DFT results

Ru(0001) surface with a 1/4 ML p(2×2) oxygen adlayer in hcp hollow sites, surface Ru atom (bonded to 9 Ru, and to Cl of the adsorbate; 1.2 Å below the adsorbate-free surface's top heavy atom; one of 4 alike) beside reacted MoCl5 (split into Cl4Mo (on Ru) and Cl (on Ru)), at a coverage of 0.99/nm² by PBEsol ΔSCF on r²SCAN+rVV10 geometries (remark: its lab check passed, but had no case like this; other products may be lower) => Ru 3d5/2 XPS peak position on a Fermi-referenced binding-energy scale calibrated with one measured line 279.64 eV, binding energy offset of the ruthenium 3d5/2 photoemission peak from the substrate's own peak -0.35 eV
bare RuAl(110), surface Ru atom (bonded to H, 6 Al and 4 Ru, and to C of the adsorbate; 0.1 Å above the adsorbate-free surface's top heavy atom) beside reacted SiMe3F (split into C2H6FSi (on Ru) and CH3 (on Ru)), coverage 1.00 per nm² by PBEsol ΔSCF on r²SCAN+rVV10 geometries (remark: its lab check passed, but had no case like this; its calibration, in a metal, may not carry over; other products may be lower) => Ru 3d5/2 XPS peak position on a Fermi-referenced binding-energy scale calibrated with one measured line 278.85 eV